{"compound": "CsSe3", "space_group": "P-1, #2", "method": "LDA", "reciprocal of the direction-averaged inverse hole effective mass [m0]": 2.001}
{"compound": "1T-PtS2", "space_group": "P-3m1", "system": "+4.5% shear strain between [11-20] and [0001]", "method": "TASK", "remark": "doubtful", "average electron effective mass [m0]": 0.34}
{"compound": "S8Sn2TiV", "space_group": "P-3m1, #164", "system": "(0001) biaxial strain, ε = -2.4%", "method": "PBEsol+SOC", "largest single-site spin moment (m_max) [μ_B]": 1.105, "maximum absolute local orbital moment [μ_B]": 0.011}
{"compound": "Sc4PSe3", "space_group": "I4/mmm", "method": "HSE12s+SOC", "calculated band gap [eV]": 0.00}